DFT results

elementary step SiCl2I2* → SiClI2* + Cl* at the Si/Ti-terminated (0001) surface of Ti5Si3 by harmonic transition-state theory on rev-vdW-DF2 (remark: this method missed its lab check on barriers; the program warned about an electronic state; it probably has a faster way to split; only an estimate, as no saddle converged; a reactant or product has no intact minimum) → log10 of the reverse reaction rate per site in s⁻¹ at unit coverages and 300 °C -7.4
hydroxylated α-Al2O3(0001) surface with 15.3 nm⁻² of bridging OH, reaction O-H* + Ta(OEt)5 → O-Ta(OEt)4* + EtOH (first ligand exchange), A_cell = 1.37 nm² by r²SCAN+rVV10 → outward dipole moment change Δμ per cell after the reaction step, relative to the surface before it, excluding any gas-phase product 0.41 e Å
amorphous Ga-Zn oxide (Ga:Zn = 2:1), O atom (bonded to 3 Ga; 1.55 Å from the defect) at an O vacancy with two H 3.4 and 5.8 Å away (charge +2; as one H on metal and a hydroxyl; the missing O was bonded to 2 Ga and 1 Zn; the metals nearest to the vacant site are Ga at 1.7 Å, Ga at 2.0 Å, Zn at 2.2 Å, Ga at 3.3 Å and Zn at 3.4 Å) by LAK on r²SCAN geometries (remark: such values missed their lab check; a learned potential made the glass; includes a lasting rearrangement of the glass) → ¹⁷O quadrupolar coupling constant C_Q 6.51 MHz
a Ge dangling bond (backed by three Ge) near the interface of GeO2 on Ge(001), 0.9 Å into the Ge from interface 1, total charge 0, reaction: Ge-H + HCl → Ge-Cl + H2 by HSE06 hybrid DFT (remark: one path at one site in one model; not checked against measurements) → forward reaction barrier 1.72 eV, E_TS − E_FS 1.15 eV, energy of the final state relative to the initial state 0.57 eV
missing oxygen atom in amorphous In-Ga-Zn oxide with In, Ga and Zn in the atomic ratio 3:1:1, 168-atom supercell, sample 6 by HSE06 (relaxed in HSE06) + transition-state theory with r²SCAN prefactors (remark: a learned potential made the glass; not checked against measurements) → base-10 logarithm of the defect diffusivity in cm²/s at 100 °C, Fermi energy at the conduction band edge, with trapping at charge 0 -22.7, base-10 logarithm of the defect diffusivity in cm²/s at 200 °C, Fermi energy at the conduction band edge, with trapping at charge 0 -17.8
hexagonal La2O3 [P-3m1], Hf on La's site next to a vacancy of La, charge -1, spin 1/2, about C1 symmetry, nucleus: La with 7 O at 2.35 to 2.77 Å, 2.5 Å from the atom with the most spin by HSE06 hybrid DFT (remark: this charge is never the stable one; not fully relaxed) → spin density integrated over the atom's Voronoi cell 0.010 electrons, s-projected spin magnetization within the atom's PAW sphere 0.001 electrons, p-projected spin magnetization within the atom's PAW sphere 0.006 electrons, d-projected spin magnetization within the atom's PAW sphere 0.001 electrons, f-electron spin density integrated over the atomic PAW sphere 0.002 electrons
gas-phase reaction WBr5 + CH3CH2OH → W(CH3CH2O)Br4 + HBr by PW6B95-D3(BJ)//ωB97X-D3(BJ) (remark: the same calculation in ωB97M-V missed its lab check on transition metals' reaction enthalpies; strong spin-orbit coupling is left out) → reaction enthalpy ΔH_r (298 K) -43.8 kJ/mol
a-InGaZnO (In:Ga:Zn = 1:1:2), nearest metal to an H on metal at interstitial H (charge -1) by r²SCAN ΔSCF (remark: not checked against measurements; a learned potential made the glass; some sites include a lasting rearrangement of the glass; most sites probably have a lower form) → dispersion (1 s.d.) of gallium 2p core-level shifts among the 9 such sites occupied by gallium 0.16 eV, dispersion (1 s.d.) of zinc 2p core-level shifts among the 22 such sites occupied by zinc 0.28 eV